LaCrSbO6 (Cc) / r2SCAN+U and HSE06 / elastic constant (C11) 255 GPa / elastic constant (C12) 133 GPa / elastic constant (C13) 91.3 GPa / elastic constant (C22) 262 GPa / elastic constant (C23) 95.6 GPa / elastic constant (C33) 176 GPa